Computed values

## Fe2PtPd [Pmmm], (110) surface plane, film 8.7 angstroms in thickness
GGA-PBE results
work function: 4.63 eV

## niobium [Im-3m], N_{i}^{×}, supercell of 32 atoms
GGA-PBEsol results
density of states within about 0.4 eV of the Fermi level: 1.148 states/eV per atom

## anti-CdI2-type silver subfluoride, (11-20) surface plane, film 5.9 angstroms in thickness
GGA-PBE results
calculated band gap: 0.00 eV
experiment: bulk Ag2F (hexagonal, P-3m1): band gap 0 eV (a metal, no gap)

## Zr2NiP [P2_1/m]
MACE-MPA-0 (machine-learned potential) results
volume: 16.6 Å³ per atom

## Zn2CdHg3Te6 [Cm], (010) surface plane, film 6.7 angstroms in thickness
r²SCAN results
surface energy: 0.18 J/m²

## lead, thin (001)-oriented layer, around 7 angstroms thick, outermost lead swapped out for antimony
revPBE results
calculated band gap: 0.00 eV

## In4AlP5 [R3m], (11-20) surface, 8.3 Å film
GGA-PBE results
electron affinity: 3.94 eV

## LiCo3Fe3Si4 [R3m]
GGA-PBE results
volume: 11.6 Å³ per atom